DFT results

r2SCAN+U+rVV10 run on monoclinic LiMn5I12 (C2/m, #12) finished: mean Bader basin volume (Li) = 4.0 Å³, mean Bader basin volume (Mn) = 13.3 Å³, mean Bader basin volume (I) = 44.2 Å³
r2SCAN+rVV10 run on Rb2SnSeS2 (C2/m) finished: mean Bader basin volume (Rb) = 29.6 Å³, mean Bader basin volume (Sn) = 19.6 Å³, mean Bader basin volume (Se) = 44.9 Å³, mean Bader basin volume (S) = 38.0 Å³
DFT-r2SCAN run on tetragonal LaVO4 (P4/nbm, #125) finished: mean Bader basin volume (La) = 18.1 Å³, mean Bader basin volume (V) = 7.0 Å³, mean Bader basin volume (O) = 13.8 Å³
r2SCAN+rVV10 run on monoclinic NiIrSe4 (C2/m, #12) finished: mean Bader basin volume (Ni) = 10.7 Å³, mean Bader basin volume (Ir) = 17.1 Å³, mean Bader basin volume (Se) = 21.7 Å³
r2SCAN+rVV10 run on tetragonal Ba2WS5 (I4mm, #107) finished: mean Bader basin volume (Ba) = 26.7 Å³, mean Bader basin volume (W) = 14.0 Å³, mean Bader basin volume (S) = 29.1 Å³
DFT-r2SCAN run on monoclinic Ba3AlN3 (P21/c, #14) finished: mean Bader basin volume (Ba) = 25.1 Å³, mean Bader basin volume (Al) = 4.3 Å³, mean Bader basin volume (N) = 19.4 Å³
DFT-r2SCAN run on monoclinic Mn2Pd3Al (P2/m, #10) finished: mean Bader basin volume (Mn) = 11.4 Å³, mean Bader basin volume (Pd) = 19.2 Å³, mean Bader basin volume (Al) = 7.0 Å³
DFT-r2SCAN run on CsK5Ru2O9 (Pnma) finished: mean Bader basin volume (Cs) = 37.1 Å³, mean Bader basin volume (K) = 19.4 Å³, mean Bader basin volume (Ru) = 12.2 Å³, mean Bader basin volume (O) = 17.6 Å³
r2SCAN+U run on monoclinic NiNb2O6 (C2/m, #12) finished: mean Bader basin volume (Ni) = 8.8 Å³, mean Bader basin volume (Nb) = 9.0 Å³, mean Bader basin volume (O) = 12.5 Å³
DFT-r2SCAN run on orthorhombic Y3Cu3Zn8 (Immm, #71) finished: mean Bader basin volume (Y) = 15.8 Å³, mean Bader basin volume (Cu) = 15.4 Å³, mean Bader basin volume (Zn) = 17.8 Å³
DFT-r2SCAN run on triclinic K9Y3Si12O32F2 (P-1, #2) finished: mean Bader basin volume (K) = 20.3 Å³, mean Bader basin volume (Y) = 12.6 Å³, mean Bader basin volume (Si) = 2.8 Å³, mean Bader basin volume (O) = 17.4 Å³, mean Bader basin volume (F) = 20.4 Å³
DFT-r2SCAN run on orthorhombic Ba4Pt3Au (Pmm2, #25) finished: mean Bader basin volume (Ba) = 27.6 Å³, mean Bader basin volume (Pt) = 33.6 Å³, mean Bader basin volume (Au) = 33.2 Å³
DFT-r2SCAN run on tetragonal Rh3IrZn4 (P4/mmm, #123) finished: mean Bader basin volume (Rh) = 16.1 Å³, mean Bader basin volume (Ir) = 17.8 Å³, mean Bader basin volume (Zn) = 10.2 Å³
DFT-r2SCAN run on hexagonal CrTa3S6 (P6322, #182) finished: mean Bader basin volume (Cr) = 10.0 Å³, mean Bader basin volume (Ta) = 13.2 Å³, mean Bader basin volume (S) = 21.0 Å³
DFT-r2SCAN run on tetragonal BaMg2ZnSi (I4mm, #107) finished: mean Bader basin volume (Ba) = 28.1 Å³, mean Bader basin volume (Mg) = 9.5 Å³, mean Bader basin volume (Zn) = 36.3 Å³, mean Bader basin volume (Si) = 41.0 Å³
DFT-r2SCAN run on BaPtCuIn5 (Imm2) finished: mean Bader basin volume (Ba) = 28.2 Å³, mean Bader basin volume (Pt) = 26.6 Å³, mean Bader basin volume (Cu) = 18.6 Å³, mean Bader basin volume (In) = 23.9 Å³
r2SCAN+U+rVV10 run on Co2PuI8 (P-1) finished: mean Bader basin volume (Co) = 15.2 Å³, mean Bader basin volume (Pu) = 21.4 Å³, mean Bader basin volume (I) = 47.1 Å³
DFT-r2SCAN run on YRu4Sn6 (I-42m) finished: mean Bader basin volume (Y) = 16.9 Å³, mean Bader basin volume (Ru) = 19.9 Å³, mean Bader basin volume (Sn) = 22.4 Å³
DFT-r2SCAN run on rhombohedral Sr2Pd5Au12 (R-3m, #166) finished: mean Bader basin volume (Sr) = 18.3 Å³, mean Bader basin volume (Pd) = 16.6 Å³, mean Bader basin volume (Au) = 20.2 Å³
DFT-r2SCAN run on Ba2LaRuO6 (C2/m) finished: mean Bader basin volume (Ba) = 23.5 Å³, mean Bader basin volume (La) = 17.3 Å³, mean Bader basin volume (Ru) = 9.7 Å³, mean Bader basin volume (O) = 13.8 Å³
DFT-r2SCAN run on Li3Nd2PmSe6 (C2/m) finished: mean Bader basin volume (Li) = 4.2 Å³, mean Bader basin volume (Nd) = 19.6 Å³, mean Bader basin volume (Pm) = 19.0 Å³, mean Bader basin volume (Se) = 37.9 Å³
DFT-r2SCAN run on tetragonal La3Si2 (P4/mbm, #127) finished: mean Bader basin volume (La) = 27.4 Å³, mean Bader basin volume (Si) = 29.7 Å³
DFT-r2SCAN run on orthorhombic V3AlC (Pnma, #62) finished: mean Bader basin volume (V) = 11.6 Å³, mean Bader basin volume (Al) = 15.4 Å³, mean Bader basin volume (C) = 10.7 Å³
DFT-r2SCAN run on monoclinic Ag2ZnF5 (Cc, #9) finished: mean Bader basin volume (Ag) = 17.3 Å³, mean Bader basin volume (Zn) = 8.8 Å³, mean Bader basin volume (F) = 13.0 Å³